| Compound | Space group | Method | Remark | Result |
|---|---|---|---|---|
| trigonal Ga2Ni2ScSr | P-3m1, #164 | PBEsol | without LO-TO splitting | ω_max(Γ) 248 cm^-1 |
| orthorhombic RuMnLaP2 | F222, #22 | r2SCAN | - | density ρ 7.026 g/cc; average nearest-neighbor distance 2.421 Å; lattice parameter along the a axis 5.649 Å; length of lattice vector b 10.58 Å; cell length c 16.94 Å |